[HISS+SOC] TiNi2 (Fd-3m): Poisson's ratio (Hill) = 0.339, longitudinal wave speed c_L in a polycrystal = 6.455 km/s, polycrystalline shear wave velocity = 3.187 km/s, θ_D from the mean sound velocity = 464.6 K
[DFT (PBEsol)] HfTa5C6 (#164): density of states N(E) averaged over approximately E_F ± 0.4 eV = 0.292 states/eV per atom, Voigt–Reuss–Hill shear modulus = 221.4 GPa, aggregate Young's modulus Y (VRH) = 542.2 GPa, single-crystal elastic constant C11 = 607.2 GPa, single-crystal elastic constant C12 = 166.9 GPa, single-crystal elastic constant C13 = 208.8 GPa
[r2SCAN meta-GGA] CaAl2C2 (#164), at 8 GPa: lowest zone-center optical phonon frequency (negative if imaginary) = 223.5 cm⁻¹, average lattice thermal conductivity at 300 K = 41.33 W/mK, phonon thermal conductivity perpendicular to the c-axis at 300 K = 47.90 W/mK, c-axis component of the lattice thermal conductivity tensor at 300 K = 28.20 W/mK, Tr(κ_L)/3 at 300 K with zero isotopic mass variance = 42.70 W/mK
[r2SCAN meta-GGA] Sc2Ti4O11 (#12): theoretical band gap = 3.00 eV
[DFT (PBEsol)] InCuSe2 (#166): formation energy = -0.22 eV per atom; vs observed: InCuSe2 (I-42d): formation enthalpy = -200 kJ/mol, or -0.52 eV/atom
[r2SCAN meta-GGA] fcc Ca (#225): density of states N(E) averaged over approximately E_F ± 0.2 eV = 1.165 states/eV per atom, average electron speed at the Fermi level = 4.492 10⁵ m/s, isotropically averaged Drude plasma energy = 4.626 eV, direction-averaged ρλ = 12.77 10⁻¹⁶ Ω m²
[rVV10] PtGe3S4Se2Te2 (#1): Voigt–Reuss–Hill shear modulus = 18.67 GPa, aggregate Young's modulus Y (VRH) = 48.37 GPa, Poisson's ratio (Hill) = 0.295
[HSE06 hybrid DFT] Gd3CuAg2O6 (#12): average volume per atom = 16.9 Å^3/atom
[DD-PBE0] LiCaCl3 (#161): theoretical band gap = 8.90 eV
[PET-OMat-S (machine-learned potential)] layered hexagonal MgMoN2, (11-20) biaxial strain, ε = +0.8% (remark: without LO-TO splitting): highest phonon wavenumber at q = 0 (without LO–TO splitting) = 735 cm⁻¹
[DFT (PBEsol)] Cd5SeTe4 (#166): density of states N(E) averaged over approximately E_F ± 0.2 eV = 0.364 states/eV per atom, Voigt–Reuss–Hill shear modulus = 23.35 GPa, aggregate Young's modulus Y (VRH) = 61.88 GPa, single-crystal elastic constant C11 = 86.81 GPa, single-crystal elastic constant C12 = 42.69 GPa, single-crystal elastic constant C13 = 46.70 GPa
[DFT (PBEsol)] Rb2KWS4 (#121): formation energy = -0.95 eV per atom
[HSE06 hybrid DFT] ZrTiV2O8 (P1): theoretical band gap = 2.24 eV
[r2SCAN meta-GGA] PtSb2 (#225): lowest zone-center optical phonon frequency (negative if imaginary) = 105.1 cm⁻¹, total EPC strength λ = 0.350, mean free path l_e of conduction electrons at 300 K = 11.77 nm
[r²SCAN-L] YAg5 (F-43m): density of states N(E) averaged over approximately E_F ± 0.2 eV = 0.595 states/eV per atom
[PET-MAD-S 1.6 (machine-learned potential)] InAlN2 (P3m1), +0.8% uniaxial strain along [1-100]: average lattice thermal conductivity at 300 K = 91.25 W/mK, phonon thermal conductivity perpendicular to the c-axis at 300 K = 99.11 W/mK, c-axis component of the lattice thermal conductivity tensor at 300 K = 75.54 W/mK, Tr(κ_L)/3 at 300 K with zero isotopic mass variance = 92.38 W/mK
[DFT (PBEsol)] ZnScSe2 (#166): bulk resistivity at room temperature = 52.4 μΩ cm
[DFT (PBEsol)] La2Rh4Zn5In (#65): polycrystalline shear wave velocity = 2.122 km/s, θ_D from the mean sound velocity = 272.5 K
[HSE06 hybrid DFT] Al2PAs (P-4m2): theoretical band gap = 1.93 eV
[SevenNet-0+D3(BJ) (machine-learned potential)] Sn2GeSiO8 (#12) (remark: without LO-TO splitting): highest phonon wavenumber at q = 0 (without LO–TO splitting) = 808 cm⁻¹
[PET-OMat-S+D3(BJ) (machine-learned potential)] HgZnSe2 (#8), at 4 GPa (remark: without LO-TO splitting): highest phonon wavenumber at q = 0 (without LO–TO splitting) = 246 cm⁻¹
[HSEsol] Ca3GaO (#221), (001) biaxial strain, ε = -0.8% (remark: doubtful: the k-mesh, or the interpolation on it, may be too coarse): energy relative to the unstrained structure = 1.171 meV atom⁻¹, mean in-plane stress (negative in compression) = -1.048 GPa
[rVV10] MgThI2Br4 (#12): average volume per atom = 37.0 Å^3/atom
[DFT-LDA] MgAgSb (P63mc): formation energy = -0.23 eV per atom
[r2SCAN meta-GGA] Pd2AgAl (P4/mmm): incompressibility = 148 GPa
[MACE-MPA-0 (machine-learned potential)] PbB2HfO6 (R-3) (remark: without LO-TO splitting): highest phonon wavenumber at q = 0 (without LO–TO splitting) = 1166 cm⁻¹
[r2SCAN meta-GGA] tetragonal WO3 (P4/ncc), -3% uniaxial strain along [110]: energy relative to the unstrained structure = 11.39 meV atom⁻¹, σ_uniaxial (tensile > 0) = -9.458 GPa
[HSE06 hybrid DFT] VPd2Zn (#65): average volume per atom = 13.9 Å^3/atom
[DFT (PBEsol)] Sn2SiGe5 (Cm) (remark: without LO-TO splitting): highest phonon wavenumber at q = 0 (without LO–TO splitting) = 369 cm⁻¹
[DFT-LDA] RbCdP (#187): theoretical min. direct gap = 0.473 eV
[DFT (PBEsol)] CdZn2S2Se (I-4m2): formation energy = -0.69 eV per atom
[HSE06 hybrid DFT] NiAs-type MgSe, (0001) biaxial strain, ε = +1%: theoretical min. direct gap = 3.296 eV; vs observed: unstrained MgSe (zinc blende, F-43m): band gap = 4.05 eV (300 K)